Computed values

isolated Ag atom dissolved interstitially in a-C:H (H atomic fraction 36%), net charge +1, mean of per-cell minimum-energy sites; r²SCAN (remark: this method missed its lab check; the glass is a bond-switching model); nearest-neighbor distance of Ag: 2.15 angstrom